Computed values

crystal  system  theory  remark  core-level Rh 3d5/2 binding energy (from the Fermi level, calibrated to one measured line) [eV]  core-level Rh 3d5/2 binding-energy shift (relative to the substrate's own line) [eV]
bare Rh(111)  surface Rh atom (bonded to 9 Rh, and to C of the adsorbate; 0.1 Å above the adsorbate-free surface's top heavy atom; one of 2 alike) beside intact adsorbed benzotriazole, coverage 1.01 per nm²  RPBE ΔSCF on r²SCAN+rVV10 geometries  its lab check passed, but had no case like this  306.92  -0.30